First-principles data

Compound & Symmetry & Case & Method & Remark & Result \\
\hline
amorphous In-Ga-Zn-O (In:Ga:Zn = 1:1:4) & - & Ga atom (bonded to 4 O; 3.14 Å from the defect) at an O vacancy holding one H (charge -1; as H on metal; the missing O was bonded to 2 Ga and 1 Zn; nearest metals Ga at 1.8 Å, Zn at 1.9 Å, Ga at 2.7 Å, Ga at 3.1 Å and Ga at 3.4 Å) & r2SCAN meta-GGA & such values missed their lab check; a learned potential made the glass; it may ionize in a larger cell; metals trap two of the electrons, and in HSE06 such forms are almost never as stable as charge +1 & ⁷¹Ga NMR quadrupolar coupling parameter C_Q -9.2 MHz; quadrupolar asymmetry parameter η$_{Q}$ 0.78 \\
gaseous SnMe2I & - & name: iododimethyltin & binary-encounter-Bethe (BEB) theory on Hartree-Fock orbitals with an ωB97M-V threshold & not checked against measurements & σ$_{ion}$ (total, electron impact, 8 eV) 0.0645 Å²; σ$_{ion}$ (total, electron impact, 10 eV) 0.523 Å²; σ$_{ion}$ (total, electron impact, 12 eV) 1.90 Å²; σ$_{ion}$ (total, electron impact, 15 eV) 4.17 Å²; σ$_{ion}$ (total, electron impact, 20 eV) 7.95 Å²; σ$_{ion}$ (total, electron impact, 30 eV) 12.5 Å² \\
Rh & Fm$\bar{3}$m & rhodium vacancy migration, diffusion of the material's own atoms & r2SCAN meta-GGA & - & diffusion activation energy at the equilibrium vacancy concentration 3.72 eV \\
gaseous SnMe2Br⁺ & - & cation of: bromodimethyltin & ωB97M-V//ωB97X-D3(BJ) & - & spin multiplicity of the ground state 1 \\
gas-phase dissociation SiMe2F(NHSiMe3) → SiMeF(NHSiMe3) + CH3 & - & - & B2GP-PLYP-D3(BJ)//ωB97X-D3(BJ) & not checked against measurements & bond cleavage energy at 0 K 3.98 eV \\
gaseous IrClBr3 & - & name: tribromochloroiridium & ωB97X-D3(BJ) & a ground state's spin is unsure & ∠(Br–Ir–Cl)_max 145 deg \\
interstitial hydrogen near the interface between amorphous Al$_{2}$O$_{3}$ and the underlying amorphous InGa$_{3}$Zn$_{2}$O$_{8}$ & - & z = 3.0 Å into a-InGa$_{3}$Zn$_{2}$O$_{8}$ (z = 0 at interface 2), nearest bonded atoms 1 O at q = +1, 1 Ga and 1 In at q = -1, ε$_{F}$ = ε$_{VBM}$ of a-InGa$_{3}$Zn$_{2}$O$_{8}$, μ set by molecular H$_{2}$ & HSE06 hybrid DFT & one site in one model; not converged with the cell's size; not checked against measurements & formation energy of the defect with charge q = -1 4.45 eV \\
P42/nmc tetragonal Hf$_{0.5}$Zr$_{0.5}$O$_{2}$, Ba on 3.12% of cation sites, compensating O vacancies on 1.56% of O sites & - & lattice-matched to the polar phase's (001) plane under +1% biaxial strain, own minimum-energy orientation, cation disorder from a single Zr$_{16}$Hf$_{15}$BaO$_{63}$ SQS & r2SCAN+rVV10 & not checked against measurements; the tetragonal cell is distorted, and is tetragonal only on average & smallest of the three pseudocubic lattice parameters 5.093 angstrom; intermediate pseudocubic lattice parameter 5.100 angstrom; longest pseudocubic lattice constant 5.325 angstrom \\
short-circuited Mo(110)/Pca2_1-Hf$_{0.5}$Zr$_{0.5}$O$_{2}$(001)/Mo(110) heterostructure & - & 8 cation planes thick, ordered alloy, bcc Mo strained to fit the film, abrupt single-domain model, polarization counted from cubic fluorite, with 1 O added for each outermost cation at its top interface, polarized away from the top interface & LDA on r2SCAN+rVV10 geometries & not checked against measurements & change in conduction band offset at the top electrode relative to the stoichiometric interface 0.26 eV \\
BCl2 adsorbed on Cu(111) & - & - & optB88-vdW//rev-vdW-DF2 & the same calculation in rev-vdW-DF2 missed its lab check & energy of formation from HCl(g), BH$_{3}$(g) and H$_{2}$(g) -1.97 eV \\
Al(CH3)3F adsorbed on W(110) & - & - & rev-vdW-DF2 & a pose with a barely broken bond is lower; some starts fell apart, so it may be short-lived & shortest Al-W distance (adsorbate Al, surface W) 3.06 angstrom; shortest C-W distance (adsorbate C, surface W) 2.40 angstrom; shortest H-W distance (adsorbate H, surface W) 2.10 angstrom; shortest F-W distance (adsorbate F, surface W) 2.15 angstrom; r$_{max}$(Al–C), adsorbate-internal bonds 2.05 angstrom; C–H bond length in the adsorbate 1.14 angstrom \\
surface-bound SiCH2CHCH2 on silicon-terminated CoSi2(111) & - & - & rev-vdW-DF2 & - & shortest bond from adsorbate Si to surface Si 2.45 angstrom; shortest Si-Co distance (adsorbate Si, surface Co) 2.48 angstrom; r$_{max}$(C–H), adsorbate-internal bonds 1.10 angstrom; maximum C–C bond distance in the adsorbate 1.48 angstrom; C–Si bond length in the adsorbate 1.94 angstrom \\
Br$_{2}$-mediated oxidation of the silicon model compound SiH(SiH$_{3}$)$_{2}$–H at the Si–H bond in aqueous solution & - & oxidation by a one-step mechanism, 1 mol dm⁻³ etchant, 3 explicit water molecules added & PBE0-D3(BJ)/SMD//B3LYP-D4 & this method missed its lab check & reactant-complex free energy at 25 °C, referenced to the free reactants 25.0 kJ/mol; Gibbs energy ΔG of the post-reactive complex relative to the reactants at infinite separation (25 °C) -222.6 kJ/mol \\
HfO$_{2}$ doped with 12.5% W (cation-site basis) in the polar orthorhombic Pca2_1 phase, with 6.25% cation vacancies (cation-site basis) as charge compensation & - & fully relaxed Hf$_{26}$W$_{4}$O$_{64}$ supercell, one special quasi-random structure & r2SCAN+rVV10 & - & Z*(W), mean 6.26 e; Z*(Hf), mean 5.28 e; Z*(O), mean -2.53 e \\
Al$_{3}$Nb & I4/mmm & $\mathrm{N_{i}}$ center, Al3Ti-type structure & LAK + defect scattering theory & not checked against measurements; only the initial slope, as a whole at.% may add far less & isotropic average of the dilute-limit defect resistivity per at.% 96.7 μΩ cm per at.% \\
Ru$_{2}$Si & Pnma & $\mathrm{O_{i}}$ center & r2SCAN meta-GGA & not checked against measurements & E$_{f}$ − E$_{f}$,min for O sites, Ru-rich limit bounded by zero native defect formation energy 0.00 eV; E$_{f}$ − E$_{f}$,min for O sites, Si-rich limit bounded by zero native defect formation energy 0.10 eV; formation energy above that of the most favorable O site, for chemical potentials at the middle of their allowed range 0.00 eV \\
the aqueous cleavage of the Si-O bond of Si(OSiH3)(OH)2-OSiH3 (a cluster model of SiO2) by acetic acid & - & 3 further explicit waters, etchant at 1 mol/L, associative path & r2SCAN-D4/SMD//B3LYP-D4 & this method missed its lab check & largest free energy barrier at 25 °C measured from the reactants or any preceding minimum 76.5 kJ/mol; per-bond log10 TST rate (rate in s⁻¹) for 1 M etchant at T = 25 °C -0.6 \\
gas-phase fragmentation of RhOCl⁺ to O⁺ and neutral RhCl & - & - & ωB97M-V//ωB97X-D3(BJ) & not checked against measurements; a ground state's spin is unsure & dissociation energy at 0 K 7.29 eV \\
a free-standing (111) film of 5 cation layers cut from polar orthorhombic (Pca21) HfO2 & - & polar axis c, with 2 H2O taken up on each face per 45 Å² cell & r2SCAN on r2SCAN+rVV10 geometries & not checked against measurements; sensitive to the arrangement of H & E$_{vac}$ at the face with positive polarisation charge referenced to E$_{vac}$ at the face with negative polarisation charge -1.65 eV \\
pre-reaction complex of the gas-phase protolysis TaI$_{5}$ + HCOOH → Ta(HCOO)I$_{4}$ + HI & - & singlet spin state & ωB97X-D3(BJ) & - & scissile Ta–I bond distance 2.75 angstrom; Ta-I MBO (bond broken on reaction) 0.95; scissile H–O bond distance 0.99 angstrom; H-O MBO (bond broken on reaction) 0.86; Ta-O bond distance (bond that forms during the reaction) 2.24 angstrom; Ta-O Mayer bond order (bond formed by the reaction) 0.36 \\
amorphous InGaZnO4 of low density (4.75 g/cm³) & - & O atom (bonded to 3 In; 2.03 Å from the defect) at interstitial H (charge +1; as a hydroxyl; nearest metals Ga at 2.5 Å, In at 2.8 Å, In at 2.9 Å, In at 3.0 Å and In at 3.0 Å) & LAK on r2SCAN geometries & such values missed their lab check; a learned potential made the glass; includes a lasting rearrangement of the glass & C_Q (e²qQ/h) of ¹⁷O 3.37 MHz \\
gas-phase reaction ZnHMe → ZnMe + H & - & - & a collision-limit estimate on ωB97M(2)//PBE0-D3(BJ) & not checked against measurements & upper limit of log10 k∞ (k∞ in s⁻¹) at 200 °C -20.3; upper limit of log10 k∞ (k∞ in s⁻¹) at 300 °C -13.9; upper limit of log10 k∞ (k∞ in s⁻¹) at 400 °C -9.3 \\
C on Si's site near the interface of SiO2 on 4H-SiC(1-100) & - & 2.0 Å into the 4H-SiC from interface 1, at a site bonded to 4 C & HSE06 hybrid DFT & one site in one model; this method missed its lab check; includes rebonding & E$_{opt}$(-1 → 0) above E$_{V}$ of 4H-SiC 1.99 eV; E$_{relax}$ after vertical transition (-1 → 0) 1.09 eV; ΔQ = (Σ m$_{i}$ ΔR_i²)^½ between charge states 0 and -1 5.5 amu^½ Å \\
tetragonal ZrO$_{2}$ & - & $\mathrm{Pd_{i}}$ center & r2SCAN with HSE06 band edges & a lower state may be missing; less sure for a partly filled d or f shell; an unsure finite-size correction; the host's gap may be too narrow & charge-state transition level (+4/+2) referenced to the VBM 2.11 eV; charge-state transition level (+4/+2) under the CBM 3.60 eV \\